Computed values

Crystal; Space group; Case; Functional; Remark; Result
monoclinic HfO2; No. 14; F_O-H_i, 3-fold Hf-coordinated O site, mean distance 2.08 Å, total magnetic moment 1 μB for q = +1 and 0 μB for q = 0, metastable configuration for q = +1; HISS; "one charge is never the lowest (negative U); this method missed its lab check"; "transition level ε(0/+1) measured from the VBM 2.78 eV; transition level ε(0/+1) measured down from the CBM 3.79 eV"
4H-SiC; P63mc; F on C's site next to P on Si's site, in its lowest form at each charge; r²SCAN; not checked against measurements; "transition level ε(+1/+2) measured from the VBM 1.58 eV; pressure coefficient of ε(+2/+1) − EV 10 meV/GPa; pressure coefficient of EC − ε(+2/+1) -8 meV/GPa"